## adsorbed Ru atom on hcp-Ru(10-10), in a larger cell of 165 sites, ideal cut, lowest-energy termination
RPBE results
remark: the same calculation in r2SCAN missed its lab check; may include the magnetism of the slab's underside; uses lower magnetic states in which it wasn't relaxed
migration barrier (along [010]): 0.48 eV
migration barrier (across [010]): 1.05 eV

## Hf (P63/mmc), Ru migration by the vacancy mechanism, on Hf's site, paired with a vacancy of Hf
RPBE on r2SCAN geometries results
remark: not checked against measurements
migration barrier (within the (001) plane): 0.73 eV
upper bound on the migration barrier (in all three dimensions): 0.78 eV
top of the highest hop in which the guest moves (above the lowest guest-vacancy pair): 0.73 eV
solute-vacancy binding energy (positive if they attract): 0.13 eV

## niobium disilicide (P6_222), V_NbV_Si
r²SCAN results
remark: this method missed its lab check on diffusion in compounds; a lower path may exist
migration barrier (in the basal plane): 2.53 eV
activation energy of diffusion, formation plus migration (in the basal plane, stoichiometric crystal at 300 °C): 7.13 eV
migration barrier (along c): 2.53 eV
activation energy of diffusion, formation plus migration (along c, stoichiometric crystal at 300 °C): 7.13 eV

## Ta2AlC (P63/mmc), Cu migration by the interstitial mechanism
optB86b-vdW on r2SCAN geometries results
remark: not checked against measurements
migration barrier (within the (001) plane): 0.84 eV
upper bound on the migration barrier (in all three dimensions): 7.93 eV
solution energy at the highest saddle (against bulk Cu): 1.55 eV

## dizirconium silicide (I4/mcm), Zr_Si-V_Si pair
PBEsol results
remark: the same calculation in r2SCAN missed its lab check on diffusion in compounds
migration barrier (along c): 2.23 eV
activation energy of diffusion, formation plus migration (along c, stoichiometric crystal at 300 °C): 7.14 eV
migration barrier counted from the lowest metastable state on its path (along c): 1.70 eV

## cubic diamond (carbon), interstitial N diffusion, path: the lowest for long-range travel, charge 0
PBEsol results
migration barrier: 1.70 eV

## hafnium(III) nitride (Fm-3m), Au diffusion by exchange with a vacancy, substitutional on the Hf site, paired with V_Hf
r²SCAN results
remark: not checked against measurements; activation energies built on it missed their lab check
migration barrier (in all three dimensions): 4.24 eV
top of the highest hop in which the guest moves (above the lowest guest-vacancy pair): 4.24 eV

## scandium trialuminide (Pm-3m), Rh diffusion by exchange with a vacancy, substitutional on the Al site, paired with V_Al
optB86b-vdW on r2SCAN geometries results
remark: not checked against measurements; activation energies built on it missed their lab check
migration barrier (in all three dimensions): 1.57 eV
top of the highest hop in which the guest moves (above the lowest guest-vacancy pair): 1.57 eV

## aluminum vacancy diffusion along the Σ3(111)[1-10] STGB in CsCl-structured IrAl
r²SCAN results
remark: not checked against measurements
migration barrier (along [1-10]): 0.91 eV
migration barrier (along [11-2]): 0.91 eV
migration barrier in the easiest direction minus the bulk's: -1.59 eV
migration barrier in the easiest direction minus the bulk's, plus the segregation energy: 0.24 eV

## tantalum(III) nitride (P-6m2), interstitial Ru diffusion
optB86b-vdW on r2SCAN geometries results
remark: not checked against measurements
migration barrier (within the (001) plane): 1.98 eV
upper bound on the migration barrier (in all three dimensions): 3.42 eV
solution energy at the highest saddle (against bulk Ru): 13.23 eV

## diffusion of the interstitial O along the Σ9 (221)[1-10] symmetric tilt grain boundary in CsCl-type NiAl
PBEsol results
remark: not checked against measurements
migration barrier (along [1-10]): 0.53 eV
migration barrier (along [11-4]): 1.80 eV
migration barrier in the easiest direction minus the bulk's: 0.38 eV
migration barrier in the easiest direction minus the bulk's, plus the segregation energy: -1.46 eV

## diffusion of the Al self-interstitial along the coincidence interface of Al-terminated θ-CuAl2(001) with O-terminated α-quartz SiO2(0001), matched at 3:5 surface cells, rotated by 15°, SiO2 strained by 3.5% and -0.4%
PBEsol results
remark: the same calculation in r2SCAN missed its lab check; an idealized interface; may depend on the cell's width
migration barrier (along [010]): 1.00 eV
migration barrier (along [-100]): 1.00 eV

## ditantalum carbide (P-3m1), Al diffusion by exchange with a vacancy, substitutional on the Ta site, paired with V_Ta
optB86b-vdW on r2SCAN geometries results
remark: not checked against measurements; activation energies built on it missed their lab check
migration barrier (within the (001) plane): 3.29 eV
upper bound on the migration barrier (in all three dimensions): 5.60 eV
top of the highest hop in which the guest moves (above the lowest guest-vacancy pair): 1.70 eV

## rhenium (P6_3/mmc), Ag diffusion by exchange with a vacancy, substitutional on the Re site, paired with V_Re
optB86b-vdW on r2SCAN geometries results
remark: not checked against measurements
migration barrier (within the (001) plane): 1.79 eV
upper bound on the migration barrier (in all three dimensions): 2.02 eV
top of the highest hop in which the guest moves (above the lowest guest-vacancy pair): 1.45 eV
solute-vacancy binding energy (positive if they attract): 0.24 eV

## monoclinic gallium sesquioxide, diffusion of O-site F via O vacancies, path: the lowest for long-range travel along one line, charge +1
r²SCAN results
remark: not checked against measurements
migration barrier: 3.34 eV

## moly disilicide (I4/mmm), interstitial Al diffusion
r²SCAN results
remark: not checked against measurements
migration barrier (within the (001) plane): 1.01 eV
upper bound on the migration barrier (in all three dimensions): 3.46 eV